Hf0.5Zr0.5O2 in the orthorhombic Pbcn structure with 6.25% Sn substitution on the cation sublattice, clamped to the polar phase's (111) plane at +2% biaxial strain, in its own lowest orientation, one quasi-random Hf15Zr15Sn2O64 cell
functional: r²SCAN+rVV10
mean Bader charge of Sn: 2.61 e
mean Bader charge of Hf: 2.74 e
mean Bader charge of Zr: 2.70 e
mean Bader charge of O: -1.36 e